Relaxed structures from a DFT study of these cases:
- bis(1-dimethylamino-2-propoxo)copper adsorbed on methylated amorphous SiO2 (a model of SiOCH), with 2.8 Si-CH3 and 1.4 OH per nm²
- the reaction O-H* + Cu(dmap)2 → O-Cu(dmap)* + Hdmap (Cu(dmap)2 = bis(1-dimethylamino-2-propoxo)copper) on methylated amorphous SiO2 (a model of SiOCH), with 2.8 Si-CH3 and 1.4 OH per nm²

They can include metastable forms and reference structures, such as a clean host or a free molecule. Learned potentials proposed many of the starting structures, and made any amorphous part.

A slab (C14CuH44N2O58Si29, net moment 1 μB), relaxed in r2SCAN+rVV10 with the first 34 atoms held:
148
Lattice="12.0481 0 0 -0.1842 12.0409 0 0 0 35" pbc="T T F"
H 6.495 8.504 6
H 1.397 2.37 6.221
H 5.891 4.253 6.189
H 11.44 11.547 6.236
O 0.269 11.59 6.618
O 0.771 2.226 6.933
O 8.161 3.645 7.092
H 10.634 4.226 7.212
Si 6.606 3.958 7.436
Si 6.571 8.685 7.449
Si 0.771 0.764 7.654
O 7.192 10.182 7.744
H 2.94 4.14 7.884
Si 9.444 3.98 8.027
O 5.941 2.668 8.148
O 7.549 7.546 8.092
O 5.076 8.57 8.086
O 2.237 0.405 8.21
O 6.488 5.182 8.481
O 9.145 0.083 8.704
O 11.695 0.874 8.784
O 9.067 5.368 8.81
O 3.884 10.753 8.875
O 9.703 2.679 8.951
Si 7.654 6.183 8.968
Si 7.948 10.878 9
Si 3.326 0.06 9.346
Si 10.2 1.178 9.301
Si 4.285 9.267 9.312
O 8.806 9.659 9.647
O 2.968 8.441 9.835
O 6.863 11.426 10.101
O 5.329 9.28 10.562
O 2.308 11.819 10.685
Si 3.017 4.294 9.33
O 3.017 5.89 9.462
O 4.473 1.163 9.663
Si 5.368 2.515 9.67
O 4.385 3.745 9.991
O 1.806 3.593 10.153
O 7.307 6.464 10.516
Si 2.852 7.02 10.573
O 6.539 2.635 10.805
O 10.324 1.085 10.903
Si 9.196 9.488 11.217
O 1.407 6.784 11.275
O 11.732 3.248 11.542
O 10.668 10.04 11.501
O 4.134 7.031 11.581
Si 1.301 3.306 11.668
O 9.021 7.971 11.719
Si 7.087 11.473 11.716
Si 10.469 2.322 11.937
O 9.045 3.156 11.872
Si 7.679 7.091 11.949
Si 4.974 8.395 11.916
O 7.933 0.851 12.048
Si 7.582 2.416 12.032
Si 1.998 0.289 12.129
O 8.158 10.346 12.1
O 1.978 1.925 12.224
O 0.306 11.842 12.328
O 6.411 7.958 12.517
O 1.689 4.568 12.644
Si 1.156 6.114 12.735
Si 11.425 10.622 12.805
O 5.856 11.292 12.75
O 3.995 9.239 12.883
O 8.009 5.962 13.031
O 11.692 6.121 13.331
O 0.281 9.367 13.288
O 2.724 11.591 13.25
O 10.758 1.818 13.424
O 7.064 2.76 13.531
H 9.227 3.88 13.73
O 1.928 7.166 13.722
O 10.418 11.249 13.917
Si 3.352 10.269 13.958
Si 1.135 8.474 14.331
Si 5.95 11.27 14.416
Si 10.338 0.717 14.548
O 9.182 4.274 14.612
Si 8.507 5.761 14.568
H 7.028 9.128 14.69
H 8.252 10.392 14.745
O 8.754 0.986 14.79
O 6.203 0.75 14.948
Si 7.387 1.865 14.898
Si 11.305 6.456 14.913
O 2.277 9.471 14.889
O 9.718 6.794 14.963
O 4.509 10.745 14.956
C 7.243 10.134 15.054
H 3.088 0.91 15.351
H 6.231 5.47 15.419
O 0.067 7.829 15.365
H 1.388 1.425 15.546
H 2.7 2.63 15.551
H 11.464 4.132 15.731
C 7.106 6.047 15.721
H 6.838 7.105 15.696
C 2.419 1.609 15.847
O 11.171 0.976 15.87
H 0.915 5.047 15.981
C 11.872 5.1 16.021
H 7.198 10.123 16.146
H 10.461 9.668 16.299
H 11.69 0.263 16.439
C 7.295 2.779 16.485
H 6.406 3.406 16.546
H 8.179 3.385 16.667
H 7.358 5.791 16.75
H 4.577 1.119 16.994
H 11.591 5.3 17.058
H 9.566 10.978 17.091
O 0.207 11.411 17.242
N 2.543 1.447 17.302
H 7.221 2.025 17.271
C 10.206 10.112 17.263
H 0.521 8.814 17.4
H 2.795 8.819 17.546
H 0.617 2.199 17.642
C 3.952 1.65 17.717
H 4.201 2.722 17.677
H 1.912 3.422 17.738
H 9.637 9.38 17.842
C 1.636 2.387 17.979
C 11.464 10.526 18.007
Cu 1.909 11.637 18.066
C 0.289 9.324 18.334
C 2.679 8.901 18.627
H 6.18 0.365 18.703
N 1.556 9.798 18.927
H 11.84 8.613 19.008
H 3.586 9.331 19.05
H 11.16 11.014 18.951
C 4.175 1.036 19.093
H 1.695 2.249 19.059
H 2.502 7.903 19.051
O 3.45 11.794 19.095
C 5.656 0.984 19.436
H 6.105 1.98 19.449
H 3.68 1.677 19.851
H 5.788 0.531 20.419
C 1.436 9.982 20.38
H 0.583 10.624 20.597
H 2.343 10.458 20.745
H 1.285 9.014 20.875

A slab (C14CuH44N2O58Si29, net moment 1 μB), relaxed in r2SCAN+rVV10 with the first 34 atoms held:
148
Lattice="12.0481 0 0 -0.1842 12.0409 0 0 0 35" pbc="T T F"
H 6.495 8.504 6
H 1.397 2.37 6.221
H 5.891 4.253 6.189
H 11.44 11.547 6.236
O 0.269 11.59 6.618
O 0.771 2.226 6.933
O 8.161 3.645 7.092
H 10.634 4.226 7.212
Si 6.606 3.958 7.436
Si 6.571 8.685 7.449
Si 0.771 0.764 7.654
O 7.192 10.182 7.744
H 2.94 4.14 7.884
Si 9.444 3.98 8.027
O 5.941 2.668 8.148
O 7.549 7.546 8.092
O 5.076 8.57 8.086
O 2.237 0.405 8.21
O 6.488 5.182 8.481
O 9.145 0.083 8.704
O 11.695 0.874 8.784
O 9.067 5.368 8.81
O 3.884 10.753 8.875
O 9.703 2.679 8.951
Si 7.654 6.183 8.968
Si 7.948 10.878 9
Si 3.326 0.06 9.346
Si 10.2 1.178 9.301
Si 4.285 9.267 9.312
O 8.806 9.659 9.647
O 2.968 8.441 9.835
O 6.863 11.426 10.101
O 5.329 9.28 10.562
O 2.308 11.819 10.685
Si 3.017 4.295 9.33
O 3.018 5.891 9.463
O 4.473 1.163 9.663
Si 5.368 2.514 9.67
O 4.385 3.745 9.991
O 1.807 3.593 10.153
O 7.307 6.463 10.516
Si 2.852 7.02 10.573
O 6.539 2.633 10.805
O 10.324 1.086 10.903
Si 9.196 9.488 11.217
O 1.406 6.783 11.275
O 11.732 3.25 11.541
O 10.668 10.039 11.502
O 4.134 7.031 11.582
Si 1.301 3.307 11.668
O 9.021 7.97 11.718
Si 7.087 11.474 11.715
Si 10.469 2.325 11.936
O 9.045 3.158 11.868
Si 7.68 7.091 11.949
Si 4.974 8.396 11.916
O 7.934 0.852 12.049
Si 7.583 2.417 12.031
Si 1.997 0.289 12.129
O 8.157 10.346 12.1
O 1.976 1.924 12.224
O 0.305 11.84 12.329
O 6.412 7.958 12.516
O 1.691 4.569 12.644
Si 1.158 6.114 12.737
O 5.854 11.293 12.748
Si 11.422 10.623 12.807
O 3.996 9.24 12.884
O 8.01 5.963 13.031
O 2.722 11.59 13.249
O 11.695 6.117 13.336
O 0.275 9.369 13.296
O 10.758 1.822 13.424
O 7.066 2.764 13.53
H 9.224 3.88 13.733
O 1.928 7.169 13.723
O 10.411 11.253 13.914
Si 3.352 10.269 13.959
Si 1.134 8.475 14.335
Si 5.949 11.272 14.413
Si 10.338 0.721 14.547
O 9.185 4.277 14.613
Si 8.509 5.764 14.569
H 7.032 9.132 14.678
H 8.252 10.4 14.747
O 8.756 0.996 14.795
O 6.206 0.753 14.945
Si 7.387 1.87 14.898
Si 11.307 6.453 14.917
O 2.277 9.473 14.89
O 9.721 6.795 14.963
O 4.508 10.75 14.955
C 7.242 10.137 15.05
H 3.064 0.938 15.307
H 6.235 5.47 15.427
O 0.07 7.825 15.37
H 1.368 1.444 15.554
H 2.682 2.644 15.609
H 11.472 4.128 15.734
C 7.109 6.053 15.722
H 6.835 7.11 15.687
O 11.177 0.97 15.868
C 2.403 1.609 15.85
H 0.911 5.054 16.017
C 11.866 5.099 16.032
H 7.19 10.118 16.142
H 10.36 9.637 16.328
H 11.693 0.236 16.413
C 7.284 2.787 16.483
H 6.382 3.395 16.547
H 8.155 3.411 16.661
H 7.364 5.81 16.753
H 4.576 1.054 16.93
H 11.561 5.296 17.063
H 9.536 11.028 17.058
O 0.192 11.341 17.181
N 2.549 1.367 17.293
H 7.23 2.033 17.272
C 10.134 10.14 17.27
H 0.369 8.732 17.44
H 2.636 8.629 17.537
C 3.966 1.543 17.693
H 0.633 2.109 17.705
H 4.217 2.614 17.712
H 1.933 3.322 17.833
H 9.531 9.467 17.886
C 1.659 2.277 18.031
C 11.416 10.525 17.988
Cu 1.906 11.526 17.99
C 0.183 9.294 18.354
H 6.215 0.218 18.547
C 2.554 8.761 18.616
N 1.484 9.723 18.905
H 11.144 11.064 18.914
C 4.214 0.847 19.025
H 3.492 9.163 18.996
O 3.49 11.608 18.961
H 1.739 2.089 19.102
H 2.341 7.791 19.085
H 11.709 8.642 19.067
C 5.702 0.775 19.335
H 6.148 1.77 19.42
H 3.734 1.441 19.831
H 5.852 0.247 20.277
C 1.403 9.963 20.352
H 0.593 10.663 20.562
H 2.344 10.396 20.683
H 1.203 9.024 20.883

A slab (C14CuH44N2O58Si29, net moment 1 μB), relaxed in r2SCAN+rVV10 with the first 34 atoms held:
148
Lattice="12.0481 0 0 -0.1842 12.0409 0 0 0 35" pbc="T T F"
H 6.495 8.504 6
H 1.397 2.37 6.221
H 5.891 4.253 6.189
H 11.44 11.547 6.236
O 0.269 11.59 6.618
O 0.771 2.226 6.933
O 8.161 3.645 7.092
H 10.634 4.226 7.212
Si 6.606 3.958 7.436
Si 6.571 8.685 7.449
Si 0.771 0.764 7.654
O 7.192 10.182 7.744
H 2.94 4.14 7.884
Si 9.444 3.98 8.027
O 5.941 2.668 8.148
O 7.549 7.546 8.092
O 5.076 8.57 8.086
O 2.237 0.405 8.21
O 6.488 5.182 8.481
O 9.145 0.083 8.704
O 11.695 0.874 8.784
O 9.067 5.368 8.81
O 3.884 10.753 8.875
O 9.703 2.679 8.951
Si 7.654 6.183 8.968
Si 7.948 10.878 9
Si 3.326 0.06 9.346
Si 10.2 1.178 9.301
Si 4.285 9.267 9.312
O 8.806 9.659 9.647
O 2.968 8.441 9.835
O 6.863 11.426 10.101
O 5.329 9.28 10.562
O 2.308 11.819 10.685
Si 2.992 4.293 9.335
O 3.001 5.889 9.468
O 4.473 1.16 9.657
Si 5.36 2.514 9.671
O 4.36 3.734 9.99
O 1.767 3.615 10.166
O 7.323 6.459 10.52
Si 2.842 7.022 10.576
O 6.507 2.618 10.831
O 10.315 1.062 10.893
Si 9.189 9.514 11.231
O 1.399 6.786 11.287
O 11.728 3.181 11.646
O 4.129 7.029 11.58
O 10.626 10.121 11.579
Si 1.293 3.306 11.689
O 9.034 7.988 11.72
Si 7.071 11.486 11.709
O 9.024 3.169 11.771
Si 7.703 7.091 11.948
Si 4.98 8.387 11.912
Si 10.41 2.282 11.956
Si 7.591 2.422 12.03
Si 2.017 0.31 12.129
O 7.924 0.849 12.087
O 8.112 10.336 12.103
O 2.029 1.946 12.227
O 0.316 11.904 12.353
O 6.416 7.938 12.51
O 1.675 4.579 12.663
O 5.812 11.316 12.712
Si 1.154 6.131 12.758
O 4.014 9.235 12.889
Si 11.417 10.709 12.867
O 8.053 5.973 13.04
O 2.752 11.607 13.24
O 0.282 9.431 13.304
O 10.473 1.745 13.43
O 11.705 6.128 13.394
O 7.147 2.779 13.552
O 1.925 7.208 13.721
H 9.217 3.846 13.919
Si 3.378 10.284 13.946
O 10.504 11.346 14.044
Si 1.14 8.522 14.329
H 7.115 9.154 14.429
Si 5.965 11.276 14.366
Si 8.511 5.827 14.595
H 8.268 10.455 14.691
Si 10.424 0.781 14.836
O 9.144 4.326 14.753
O 6.299 0.731 14.925
H 11.864 2.506 14.908
O 2.291 9.513 14.885
C 7.263 10.113 14.925
O 4.539 10.756 14.946
Si 7.402 1.927 14.958
Si 11.319 6.519 14.965
O 9.73 6.855 14.976
O 8.839 1.183 15.168
H 1.776 0.177 15.445
H 6.193 5.696 15.403
O 0.086 7.894 15.386
O 11.657 1.763 15.479
C 7.102 6.215 15.709
H 6.907 7.288 15.662
H 2.242 1.827 15.851
H 9.782 9.471 15.861
H 0.858 4.988 16.005
H 7.172 9.963 16.003
H 11.271 4.297 16.062
H 3.378 0.489 16.16
C 2.323 0.787 16.16
H 6.03 3.533 16.168
C 11.846 5.216 16.15
C 6.909 2.938 16.419
O 10.508 12.014 16.456
H 7.316 5.962 16.748
H 7.691 3.603 16.774
C 9.883 9.714 16.915
H 8.589 11.443 16.89
H 6.622 2.261 17.226
H 11.739 5.57 17.179
H 10.9 9.462 17.218
H 1.182 10.606 17.167
C 9.613 11.182 17.179
H 1.955 3.324 17.378
N 1.732 0.603 17.492
H 9.186 9.083 17.477
Cu 11.746 1.263 17.564
H 8.834 1.562 17.6
H 2.756 10.943 17.91
C 1.699 11.241 17.887
H 3.452 1.553 18.314
C 1.702 2.891 18.367
C 2.362 1.518 18.468
O 0.327 2.732 18.509
C 9.114 1.691 18.641
C 9.809 11.465 18.672
H 9.393 2.732 18.805
N 10.269 0.842 18.941
H 1.265 11.091 18.877
H 10.678 10.904 19.027
H 8.931 11.12 19.24
H 8.259 1.437 19.286
H 3.313 3.987 19.331
C 2.235 3.833 19.435
H 1.738 4.8 19.352
H 2.162 1.127 19.47
C 10.7 1.042 20.326
H 2.027 3.427 20.428
H 11.562 0.407 20.533
H 11.001 2.08 20.451
H 9.891 0.789 21.024

A slab (C14CuH44N2O58Si29, net moment 1 μB), relaxed in r2SCAN+rVV10 with the first 34 atoms held:
148
Lattice="12.0481 0 0 -0.1842 12.0409 0 0 0 35" pbc="T T F"
H 6.495 8.504 6
H 1.397 2.37 6.221
H 5.891 4.253 6.189
H 11.44 11.547 6.236
O 0.269 11.59 6.618
O 0.771 2.226 6.933
O 8.161 3.645 7.092
H 10.634 4.226 7.212
Si 6.606 3.958 7.436
Si 6.571 8.685 7.449
Si 0.771 0.764 7.654
O 7.192 10.182 7.744
H 2.94 4.14 7.884
Si 9.444 3.98 8.027
O 5.941 2.668 8.148
O 7.549 7.546 8.092
O 5.076 8.57 8.086
O 2.237 0.405 8.21
O 6.488 5.182 8.481
O 9.145 0.083 8.704
O 11.695 0.874 8.784
O 9.067 5.368 8.81
O 3.884 10.753 8.875
O 9.703 2.679 8.951
Si 7.654 6.183 8.968
Si 7.948 10.878 9
Si 3.326 0.06 9.346
Si 10.2 1.178 9.301
Si 4.285 9.267 9.312
O 8.806 9.659 9.647
O 2.968 8.441 9.835
O 6.863 11.426 10.101
O 5.329 9.28 10.562
O 2.308 11.819 10.685
Si 3.009 4.288 9.33
O 2.983 5.88 9.486
O 4.473 1.164 9.663
Si 5.368 2.515 9.673
O 4.382 3.745 9.991
O 1.796 3.556 10.124
O 7.308 6.449 10.524
Si 2.837 7.028 10.583
O 6.532 2.624 10.824
O 10.321 1.073 10.902
Si 9.203 9.462 11.209
O 1.394 6.825 11.295
O 11.713 3.241 11.532
O 10.693 9.985 11.463
Si 1.282 3.302 11.641
O 4.129 7.042 11.575
O 9.008 7.952 11.721
Si 7.101 11.458 11.714
Si 10.464 2.309 11.937
O 9.045 3.144 11.886
Si 4.961 8.407 11.917
O 7.95 0.836 12.049
Si 7.583 2.397 12.044
Si 7.658 7.084 11.964
Si 2.001 0.29 12.131
O 8.186 10.344 12.094
O 1.953 1.925 12.217
O 0.316 11.81 12.316
O 6.399 7.975 12.514
O 1.657 4.58 12.586
Si 1.155 6.128 12.748
Si 11.456 10.564 12.76
O 5.88 11.274 12.758
O 3.974 9.262 12.864
H 4.23 4.155 12.955
O 7.951 5.983 13.086
O 0.315 9.328 13.26
O 2.734 11.627 13.268
O 10.78 1.776 13.42
O 11.706 6.125 13.371
O 7.096 2.714 13.557
H 9.199 3.949 13.737
H 4.363 5.76 13.689
O 1.948 7.156 13.745
C 4.501 4.695 13.866
O 10.418 11.183 13.857
Si 3.357 10.288 13.96
H 5.556 4.509 14.062
Si 1.161 8.469 14.347
Si 5.983 11.228 14.423
Si 10.335 0.628 14.478
H 3.511 2.124 14.55
O 9.163 4.314 14.631
Si 8.495 5.813 14.618
H 7.027 9.068 14.693
H 8.274 10.309 14.723
O 8.8 0.961 14.823
H 2.6 4.439 14.81
Si 7.423 1.835 14.927
Si 11.302 6.505 14.941
O 9.722 6.857 14.925
O 2.278 9.5 14.887
O 6.274 0.694 14.984
C 7.264 10.073 15.047
O 4.532 10.729 14.952
C 3.664 4.268 15.058
C 3.84 2.787 15.361
O 0.082 7.864 15.387
H 4.896 2.606 15.536
H 1.274 2.753 15.662
O 11.232 0.672 15.823
H 11.411 4.197 15.759
H 6.271 5.626 15.783
H 1.747 1.055 15.867
C 7.23 6.133 15.905
H 7.036 7.209 15.926
C 11.792 5.16 16.098
H 7.234 10.069 16.139
O 4.024 4.993 16.199
H 0.835 5.109 16.171
C 1.751 2.044 16.338
H 11.089 1.393 16.439
C 7.378 2.77 16.507
N 3.123 2.473 16.617
H 6.566 3.497 16.554
H 8.316 3.29 16.687
H 3.853 0.493 16.85
H 7.638 5.869 16.885
H 11.407 5.348 17.103
H 2.626 7.123 17.136
H 1.201 2.009 17.279
H 7.223 2.04 17.306
C 3.797 1.436 17.409
H 4.808 1.765 17.647
Cu 3.141 4.245 17.667
H 4.901 6.745 17.681
H 1.338 6.579 18.23
C 2.357 6.959 18.18
H 3.242 1.294 18.335
C 4.648 6.519 18.716
H 2.407 7.91 18.727
N 3.287 5.979 18.755
O 2.154 3.54 19.083
H 5.346 5.77 19.093
H 4.728 7.426 19.33
H 0.845 5.019 19.693
C 1.779 4.507 20.01
C 2.885 5.559 20.113
H 3.756 5.084 20.574
H 2.596 6.43 20.719
H 0.734 3.125 21.281
C 1.516 3.879 21.371
H 2.422 3.386 21.731
H 1.199 4.622 22.107

A slab (C14CuH44N2O58Si29, net moment 1 μB), relaxed in r2SCAN+rVV10 with the first 34 atoms held:
148
Lattice="12.0481 0 0 -0.1842 12.0409 0 0 0 35" pbc="T T F"
H 6.495 8.504 6
H 1.397 2.37 6.221
H 5.891 4.253 6.189
H 11.44 11.547 6.236
O 0.269 11.59 6.618
O 0.771 2.226 6.933
O 8.161 3.645 7.092
H 10.634 4.226 7.212
Si 6.606 3.958 7.436
Si 6.571 8.685 7.449
Si 0.771 0.764 7.654
O 7.192 10.182 7.744
H 2.94 4.14 7.884
Si 9.444 3.98 8.027
O 5.941 2.668 8.148
O 7.549 7.546 8.092
O 5.076 8.57 8.086
O 2.237 0.405 8.21
O 6.488 5.182 8.481
O 9.145 0.083 8.704
O 11.695 0.874 8.784
O 9.067 5.368 8.81
O 3.884 10.753 8.875
O 9.703 2.679 8.951
Si 7.654 6.183 8.968
Si 7.948 10.878 9
Si 3.326 0.06 9.346
Si 10.2 1.178 9.301
Si 4.285 9.267 9.312
O 8.806 9.659 9.647
O 2.968 8.441 9.835
O 6.863 11.426 10.101
O 5.329 9.28 10.562
O 2.308 11.819 10.685
Si 3.019 4.299 9.333
O 3.02 5.894 9.472
O 4.474 1.163 9.663
Si 5.37 2.512 9.672
O 4.387 3.743 9.992
O 1.805 3.606 10.158
O 7.295 6.466 10.513
Si 2.852 7.024 10.583
O 6.54 2.621 10.814
O 10.331 1.087 10.903
Si 9.207 9.473 11.208
O 1.412 6.787 11.295
O 10.695 10 11.453
O 11.731 3.258 11.552
O 4.133 7.039 11.592
Si 1.3 3.318 11.672
O 9.017 7.959 11.715
Si 7.102 11.466 11.714
Si 10.472 2.324 11.939
O 9.049 3.155 11.866
Si 7.667 7.092 11.946
Si 4.968 8.408 11.921
Si 7.592 2.409 12.034
Si 2 0.294 12.13
O 7.948 0.843 12.062
O 8.177 10.341 12.091
O 1.97 1.93 12.217
O 0.313 11.828 12.324
O 6.408 7.971 12.519
O 1.691 4.573 12.657
O 5.872 11.28 12.749
Si 1.165 6.124 12.762
Si 11.427 10.598 12.764
O 3.982 9.261 12.873
O 7.979 5.955 13.026
O 0.28 9.359 13.281
O 2.736 11.629 13.265
O 10.757 1.812 13.428
O 11.705 6.124 13.365
O 7.095 2.749 13.541
O 1.934 7.177 13.749
H 9.233 3.904 13.79
O 10.352 11.225 13.809
Si 3.354 10.291 13.959
Si 1.134 8.489 14.349
Si 5.971 11.257 14.413
Si 10.355 0.663 14.514
Si 8.49 5.807 14.565
O 9.163 4.319 14.66
H 7.064 9.122 14.688
H 8.278 10.391 14.73
O 8.806 1.01 14.87
Si 7.413 1.859 14.91
H 2.964 2.156 14.946
Si 11.279 6.507 14.928
O 9.694 6.863 14.905
O 2.267 9.508 14.885
O 6.242 0.735 14.95
C 7.272 10.13 15.048
O 4.529 10.738 14.951
H 1.203 2.184 15.224
H 6.206 5.581 15.446
O 0.059 7.862 15.383
H 2.17 3.657 15.471
C 2.161 2.574 15.568
H 11.647 4.171 15.621
C 7.107 6.124 15.735
H 6.871 7.19 15.728
O 11.325 0.659 15.764
C 11.713 5.148 16.098
H 7.236 10.122 16.141
H 6.472 3.57 16.382
H 3.233 0.31 16.513
C 7.262 2.826 16.464
H 0.664 5.289 16.52
H 1.452 0.319 16.649
H 11.348 1.243 16.619
H 8.189 3.333 16.719
H 4.438 2.572 16.768
H 7.368 5.852 16.759
H 3.361 4.804 16.912
H 11.004 5.146 16.928
N 2.363 2.185 16.975
C 2.376 0.714 17.066
H 6.994 2.14 17.27
C 3.634 2.749 17.495
H 9.172 0.764 17.667
O 11.572 1.94 17.858
C 3.438 4.219 17.851
H 2.455 0.418 18.112
H 5.556 4.689 18.066
H 9.884 3.068 18.244
Cu 1.005 3.039 18.255
H 3.873 2.207 18.416
C 10.442 2.202 18.648
O 2.274 4.34 18.61
C 4.627 4.753 18.636
C 9.511 1.002 18.675
H 4.452 5.798 18.895
H 10.711 4.942 19.04
H 10.041 0.131 19.068
H 8.633 1.196 19.298
H 4.741 4.185 19.562
H 0.223 5.597 19.576
C 11.457 4.919 19.83
C 10.93 2.546 20.049
N -0.049 3.562 19.965
H 11.371 1.643 20.481
H 10.118 2.888 20.707
H 10.984 5.238 20.768
H 1.646 4.235 20.973
C 0.848 3.512 21.124
H 1.286 2.517 21.201
H 0.299 3.736 22.048

A slab (C14CuH44N2O58Si29, net moment 1 μB), relaxed in r2SCAN+rVV10 with the first 34 atoms held:
148
Lattice="12.0481 0 0 -0.1842 12.0409 0 0 0 35" pbc="T T F"
H 6.495 8.504 6
H 1.397 2.37 6.221
H 5.891 4.253 6.189
H 11.44 11.547 6.236
O 0.269 11.59 6.618
O 0.771 2.226 6.933
O 8.161 3.645 7.092
H 10.634 4.226 7.212
Si 6.606 3.958 7.436
Si 6.571 8.685 7.449
Si 0.771 0.764 7.654
O 7.192 10.182 7.744
H 2.94 4.14 7.884
Si 9.444 3.98 8.027
O 5.941 2.668 8.148
O 7.549 7.546 8.092
O 5.076 8.57 8.086
O 2.237 0.405 8.21
O 6.488 5.182 8.481
O 9.145 0.083 8.704
O 11.695 0.874 8.784
O 9.067 5.368 8.81
O 3.884 10.753 8.875
O 9.703 2.679 8.951
Si 7.654 6.183 8.968
Si 7.948 10.878 9
Si 3.326 0.06 9.346
Si 10.2 1.178 9.301
Si 4.285 9.267 9.312
O 8.806 9.659 9.647
O 2.968 8.441 9.835
O 6.863 11.426 10.101
O 5.329 9.28 10.562
O 2.308 11.819 10.685
Si 3.017 4.3 9.328
O 3.017 5.895 9.467
O 4.473 1.163 9.663
Si 5.366 2.515 9.669
O 4.383 3.744 9.991
O 1.799 3.6 10.14
O 7.31 6.465 10.517
Si 2.849 7.023 10.58
O 6.538 2.628 10.807
O 10.334 1.092 10.904
Si 9.2 9.487 11.214
O 1.408 6.784 11.289
O 11.731 3.271 11.544
O 10.671 10.049 11.489
O 4.135 7.034 11.584
Si 1.305 3.32 11.658
O 9.024 7.971 11.717
Si 7.09 11.47 11.716
Si 10.473 2.339 11.925
O 9.043 3.157 11.87
Si 4.972 8.399 11.918
Si 7.58 2.412 12.033
Si 7.68 7.094 11.952
Si 2.009 0.295 12.13
O 7.94 0.848 12.054
O 8.165 10.347 12.099
O 1.964 1.927 12.197
O 0.327 11.821 12.361
O 6.412 7.964 12.517
O 1.713 4.571 12.634
Si 1.179 6.115 12.759
Si 11.422 10.609 12.805
O 5.863 11.285 12.753
O 3.989 9.249 12.876
O 8.012 5.969 13.035
O 2.758 11.626 13.248
O 0.228 9.338 13.316
O 10.77 1.823 13.415
O 11.732 6.094 13.39
O 7.066 2.756 13.533
H 9.225 3.891 13.702
O 1.947 7.193 13.722
O 10.403 11.26 13.902
Si 3.357 10.287 13.951
Si 1.13 8.475 14.351
Si 5.957 11.261 14.42
Si 10.31 0.722 14.509
O 9.188 4.266 14.592
Si 8.533 5.764 14.567
H 7.036 9.123 14.724
H 8.265 10.381 14.729
O 8.758 1.003 14.824
O 6.208 0.742 14.948
Si 7.372 1.873 14.908
H 1.525 2.675 14.9
O 2.247 9.524 14.866
H 3.235 2.245 14.959
Si 11.327 6.447 14.969
O 9.739 6.8 14.95
O 4.522 10.722 14.958
C 7.26 10.137 15.061
O 0.102 7.816 15.413
H 2.035 1.059 15.473
C 2.278 2.13 15.473
H 6.29 5.401 15.455
C 7.143 6.02 15.736
H 6.834 7.067 15.699
H 0.017 1.114 15.845
H 11.331 4.152 15.805
O 11.122 0.935 15.891
C 11.787 5.092 16.117
H 2.781 6.385 16.095
H 0.824 4.95 16.186
H 4.532 6.533 16.212
H 7.235 10.15 16.153
C 7.257 2.777 16.498
H 3.516 7.972 16.482
H 6.318 3.326 16.593
C 3.59 6.886 16.622
H 8.091 3.45 16.67
H 7.416 5.789 16.767
C 2.37 2.687 16.887
O 2.789 4.013 16.868
H 11.422 5.32 17.123
H 4.291 1.783 17.165
H 7.274 2.008 17.275
H 1.362 2.6 17.347
C 3.349 1.856 17.716
H 2.983 0.837 17.913
H 1.427 6.511 18.021
N 3.517 6.542 18.044
H 5.554 6.909 18.217
Cu 3.681 4.538 18.428
H 2.126 8.076 18.499
C 2.226 6.986 18.587
C 4.651 7.109 18.801
H 5.693 2.221 18.915
H 4.536 8.199 18.906
N 3.63 2.561 18.982
H 1.596 2.801 19.478
C 4.867 2.094 19.611
H 2.145 6.703 19.635
H 4.784 1.035 19.889
C 2.517 2.441 19.934
O 4.657 5.018 19.942
C 4.776 6.39 20.144
H 2.378 1.395 20.237
H 6.928 6.38 20.169
H 5.062 2.703 20.491
H 2.744 3.047 20.81
C 6.107 6.727 20.801
H 3.973 6.761 20.811
H 6.216 7.803 20.966
H 6.181 6.221 21.763
